| Compound | Space group | Case | Method | Remark | Result |
|---|---|---|---|---|---|
| BrClO₂Sb₂ | - | 2D sheet | PBEsol+D3 | - | ionisation energy 6.63 eV |
| BGa₅N₄P₂ | P3m1, trigonal | - | r2SCAN+rVV10 | - | N(E) within ~0.4 eV of EF 0.041 states/eV per atom |
| GdYPt2Pb2 | R3m | - | DFT-PBEsol | - | formation energy -0.83 eV per atom |
| Fe2Pt3Ni3 | C2/m | - | MACE-MPA-0 (machine-learned potential) | - | isotropic shear modulus μ (Hill approximation) 74.46 GPa; modulus of elasticity (Hill average) 199.4 GPa; Voigt-Reuss-Hill Poisson ratio ν_VRH 0.339; polycrystalline P-wave velocity 4.731 km s⁻¹; isotropic aggregate VS 2.334 km s⁻¹; θD from elastic constants 329.6 K |
| PSn₂ | I4₁/amd, tetragonal | +1.5% biaxial strain in the (001) plane | DFT-r2SCAN | - | N(E) within ~0.2 eV of EF 0.357 states/eV per atom |
| Na₂O₅Si₂ | P4/mmm, tetragonal | +1% biaxial strain in the (100) plane | MACE-MPA-0+D3(BJ) (machine-learned potential) | - | strain energy 0.454 meV per atom; average in-plane normal stress (+ tensile, − compressive) 0.591 GPa |
| AuGaSSe | - | sheet | rSCAN | - | calculated VBM–CBM gap 0.00 eV |
| ordered MnS₀.₅Se₀.₅ | R3̄m, rhombohedral | spins alternating (10-10) planes | RPBE | - | calculated VBM–CBM gap 0.00 eV |
| fluorite-type O₂Si | - | - | rigid-ion Morse (force field) | - | relative energy E_rel (reference: P1 structure) 1001 meV per atom |
| InS₃Sb₃Se₃ | R3m, rhombohedral | - | PBE+D3(BJ) | - | atomic volume 24.6 Å3/atom |
| PdSeTe | P3m1, trigonal | +2% biaxial strain in the (11-20) plane | DFT-r2SCAN | - | N(E) within ~0.2 eV of EF 0.463 states/eV per atom |
| CuAu-ordered InGaSb2 | P-4m2 | - | DFT-PBEsol | doubtful: the k-mesh, or the interpolation on it, may be too coarse | θD from elastic constants 200.5 K |
| ordered Sn₀.₅Si₀.₅O₂ | Cmmm, orthorhombic | -1.5% biaxial strain in the (001) plane, other dimensions held | DFT-PBEsol | - | lowest zone-centre optic mode frequency (negative when imaginary) 111.2 cm-1 |
| Cs2Pb2H3Br3 | Pmm2 | - | SevenNet-l3i5 (machine-learned potential) | doubtful: it relaxed to a cell whose proportions differ from the given one's by over 8% | atomic volume 37.8 Å3/atom |
| nevskite (BiSe) | - | -0.8% biaxial strain in the (0001) plane | PBE+D3(BJ) | - | strain energy 0.979 meV per atom; average in-plane normal stress (+ tensile, − compressive) -0.629 GPa |
| Al₅Cu₂Ni₃ | P4/mmm, tetragonal | - | DFT-PBE | - | calculated VBM–CBM gap 0.00 eV |
| YbAu2In | Fm-3m | - | r2SCAN+rVV10 | doubtful: it includes the strain energy of another functional's geometry | formation energy -0.82 eV per atom |
| AlRh₂Ti | P4/mmm, tetragonal | - | MACE-MPA-0 (machine-learned potential) | - | formation energy -0.94 eV per atom |
| F₆FeK₂Mg | C2/m, monoclinic | - | DFT-PBE | - | θD from elastic constants 396.7 K |
| In₄PbTe₃ | I4/mcm, tetragonal | - | PET-OMAD-S (machine-learned potential) | - | formation energy -0.21 eV per atom |
| FeNbSe₂Te₂ | P6̄m2, hexagonal | - | DFT-r2SCAN | - | total magnetic moment per atom 0.58 μ_B/atom |
| CoFe₂Ni | P4/mmm, tetragonal | - | DFT-PBEsol | - | lowest zone-centre optic mode frequency (negative when imaginary) 190.6 cm-1 |
| BInMg₃ | Pm3̄m, cubic | - | WC | - | calculated VBM–CBM gap 0.00 eV |
| ThCr2Si2-type BaRh2As2 | I4/mmm | +2% uniaxial strain along [100] | DFT-r2SCAN | - | calculated VBM–CBM gap 0.00 eV |